MgSnSi2O7 [#5] (+1.12% shear, axes [001] and [010]) was studied in PBE (remark: doubtful), where its hole mass (harmonic mean over directions) equals 2.401 m_e. Within PBEsol, MgInAlO4 (magnesium indium aluminum oxide) [#160] (-2.4% strain applied along the [0001] axis) is found to have a hole mass (harmonic mean over directions) of 2.774 m_e, an energy relative to the unstrained cell of 4.280 meV/atom and a uniaxial stress, positive in tension of -4.899 GPa. HfWO5 (hafnium tungsten oxide) [#26] was studied in LDA (remark: doubtful), where its hole mass (harmonic mean over directions) equals 8.581 m_e. Within PBEsol, Ni3TeO6 [R3] (-2% biaxial strain in the (0001) plane) (remark: doubtful: the gap is so narrow that the bands may be inverted) is found to have a hole mass (harmonic mean over directions) of 2.490 m_e. Pb2SnS2Se [#44] was studied in r2SCAN (remark: doubtful: the gap is so narrow that the bands may be inverted), where its hole mass (harmonic mean over directions) equals 0.087 m_e. A 2D sheet of MoS2 (molybdenum sulfide) was studied in PBEsol, where its hole mass (harmonic mean over directions) equals 0.568 m_e. Within PBE, SnGeSiO6 [P2] (remark: doubtful) is found to have a hole mass (harmonic mean over directions) of 2.883 m_e. Within WC, A-La2O3 ((10-10) in-plane biaxial strain of +1.5%, no out-of-plane cell relaxation) (remark: doubtful) is found to have a hole mass (harmonic mean over directions) of 1.645 m_e.